| Crystal | Symmetry | Case | Functional | Median of the energy distribution of optical transitions [eV] |
|---|---|---|---|---|
| Rb3ScF6 | Fm-3m, no. 225 | - | MVS | 17.31 |
| Cu2InBSe4 | C2, no. 5 | - | r2SCAN0 | 6.707 |
| Ga5H9 | I4mm, no. 107 | 1 GPa | r2SCAN+D3(BJ) | 5.306 |
| In4AlP4Sb | Imm2 | at 2 GPa | GGA-PBEsol | 3.883 |